Simulation summary

- SrClI in P3m1: r2SCAN meta-GGA theoretical minimum direct band gap 4.784 eV